When interstitial H near the a-HfO₂/a-In₂O₃ interface (distance to interface 2 = 2.1 Å, in a-In₂O₃, CN(O) = 1 at q = +1, CN(In) = 1 at q = -1) is calculated with HISS (remark: one site in one model; one charge is only metastable; includes a wider rearrangement of the stack; not converged with the cell's size; its depth differs with its charge; the same calculation in HSE06 missed its lab check), the thermodynamic charge-state transition energy (+1/-1) measured from the valence band top of amorphous In₂O₃ is 4.20 eV.